First-principles data

According to r2SCAN+rVV10, the reaction Mg-O + H2 → Mg-H + H-O of one molecule with one Mg-O bond in glassy MgSiO3 (one typical site with d(Mg–O) = 1.99 Å, CN(attacked Mg) = 5 O, CN(leaving O) = 1 Si + 2 Mg, angles at O = 121° and 145° to this bond) (remark: a learned potential made the glass; other bonds change too; the attacked bond doesn't fully break) has a ZPE correction to the reaction energy (from the gas-phase molecule and pristine glass) of 0.20 eV.
At the r2SCAN+rVV10 level, the reaction MoO2Cl* → MoO2* + Cl* (further dissociation; following MoO2Cl2 → MoO2Cl* + Cl*; the grafted Mo is bonded to one N and one Ta of the surface) on bare cubic TaN(100), distorted (surface cell area 1.54 nm²) (remark: its electronic state is in doubt; other bonds change too; the ideal slab's distortion is peculiar to this cell; the starting surface has a lower form) shows a zero-point correction to ΔE_rxn of 0.02 eV.